Simulation summary

- Zr at the Σ11 (113)[1-10] symmetric tilt grain boundary in bcc Mo, one solute atom per 0.99 nm²: r²SCAN (remark: this method missed its lab check) energy change on moving the solute from a substitutional site in bulk Mo to the most stable segregation site -1.62 eV